Computed values

| compound | space group | theory | shear modulus [GPa] | Young's modulus (Y) [GPa] | ν | ρ [g/cm^3] | inverse volume compressibility [GPa] | Ranganathan–Ostoja-Starzewski anisotropy index |
|---|---|---|---|---|---|---|---|---|
| C4CuSc3 | Immm | DFT (r2SCAN) | 103 | 255 | 0.24 | 4.46 | 163 | 0.40 |
| F6InNb | R-3m | DFT (r2SCAN) | 6.2 | 16.8 | 0.36 | 3.97 | 18.8 | 1.7 |
| Nb2Zr | P63/mmc | DFT (r2SCAN) | 30.4 | 85.3 | 0.40 | 7.65 | 145 | 0.11 |
| S2TlTm | R-3m | r²SCAN+rVV10 | 32.1 | 80.6 | 0.26 | 7.29 | 55.4 | 0.62 |
| AgSr2Zn3 | Cm | DFT (r2SCAN) | 16.0 | 42.6 | 0.33 | 5.56 | 40.7 | 0.72 |
| Ag2In | C2/c | DFT (r2SCAN) | 25.6 | 69.8 | 0.36 | 9.68 | 85.1 | 0.08 |
| AlCr2O6V | R3 | r²SCAN+U | 123 | 313 | 0.28 | 4.84 | 236 | 0.04 |
| Ga3LaPd | Cmcm | DFT (r2SCAN) | 45.0 | 116 | 0.29 | 7.65 | 93.4 | 0.22 |